DFT results

Mg3ZnS4 (P-43m) / r2SCAN / shallow-donor binding energy in the hydrogenic effective-mass approximation 87.9 meV / effective donor Bohr radius aD 12.0 Å / static dielectric constant for point-charge screening 6.8
chalcopyrite AgGaTe₂(110) surface / band alignment in G0W0 (on r2SCAN's bands) / G0W0 ionization potential 5.80 eV / E_vac − E_CBM (G0W0, most stable face) 4.39 eV
Hf₂(CN₂)N₂ (P3̄m1) / HSE06 / volume per atom 12.3 A^3/atom
LiSb₃O₈(221̄) surface (C2/c) / r2SCAN / surface formation energy 1.29 J/m2
Ti15GeS32 (R-3m) / r2SCANh / volume per atom 19.7 A^3/atom
NaAlTe₂ (I4/mcm) / r2SCAN / ΔEf -0.83 eV per atom
kesterite Na₂ZnSnS₄ / r2SCAN / electronic part of the relative permittivity at the r²SCAN level 4.33
Ta₂Sn(110) surface (I4/mmm) / the study of adsorption in HSE06 (starting from r2SCAN's structures) / HSE06 adsorption energy of O -1.75 eV